Computed values

O at the [1-10]-tilt Σ3 (112) coherent twin boundary in body-centered cubic W, interstitial solute, 2.71×10¹⁴ atoms/cm² by r2SCAN -> shortest O-W distance 2.03 Å, Bader charge of the O solute -1.34 e, expansion normal to the boundary, relative to the clean one 0.11 Å